Within r2SCAN+rVV10, orthorhombic Ag3Sn is found to have a net spin moment of 0.00 μ_B/atom. HfZr4C4 [P-1] was studied in r²SCAN, where its net spin moment equals 0.00 μ_B/atom. Ti9PbSi2C6 [P63/mmc] was studied in r²SCAN, where its net spin moment equals 0.00 μ_B/atom. Within r2SCAN+U, SrLa2MnO6 [P21] is found to have a net spin moment of 0.00 μ_B/atom. Mg6TcO8 [Fm-3m] was studied in r²SCAN, where its net spin moment equals 0.00 μ_B/atom. Within r²SCAN, MgGa2TiO6 [P-3m1] is found to have a net spin moment of 0.00 μ_B/atom. Within r²SCAN, SrNbVO6 [P4/mmm] is found to have a net spin moment of 0.00 μ_B/atom. Within r²SCAN, Zr3Nb4N8 [P2/m] is found to have a net spin moment of 0.00 μ_B/atom. Within r2SCAN+rVV10, Ga2Ge2O4(CO3)2(O2) [C2] is found to have a net spin moment of 0.00 μ_B/atom. Zr6Ti12O [R-3m] was studied in r²SCAN, where its net spin moment equals 0.00 μ_B/atom. Within r2SCAN+rVV10, BiAs [Fm-3m] is found to have a net spin moment of 0.00 μ_B/atom. NaOsSiO5 [C2/c] was studied in HSE, where its net spin moment equals 0.00 μ_B/atom. BaCaGe [Pnma] was studied in r²SCAN, where its net spin moment equals 0.00 μ_B/atom. Mn3CoSi4 [R3] was studied in r²SCAN, where its net spin moment equals 0.78 μ_B/atom. Within r2SCAN+rVV10, Bi3SbTe6 [Pm] is found to have a net spin moment of 0.00 μ_B/atom. WSb2Se5 [R3m] was studied in r2SCAN+rVV10 (remark: the magnetic order is undecided), where its net spin moment equals 0.05 μ_B/atom. Within r²SCAN, SnGeC [P-1] is found to have a net spin moment of 0.00 μ_B/atom. MgB2C2 [Pbcn] was studied in r2SCAN+rVV10, where its net spin moment equals 0.00 μ_B/atom. Within GGA-PBEsol, LiFeRh4Al6 [P4/mmm] is found to have a net spin moment of 0.00 μ_B/atom. AgGaSiO5 [P1] was studied in r²SCAN, where its net spin moment equals 0.01 μ_B/atom. HfTi8PbSi2C6 [P-3m1] was studied in r²SCAN, where its net spin moment equals 0.00 μ_B/atom. Within r2SCAN+rVV10, MgWMo2Se6 [Cmcm] is found to have a net spin moment of 0.00 μ_B/atom. Ba2ZnPdO4 [C2/c] was studied in r²SCAN, where its net spin moment equals 0.00 μ_B/atom. Within r2SCAN+rVV10, Bi2S3 [P21/m] is found to have a net spin moment of 0.00 μ_B/atom.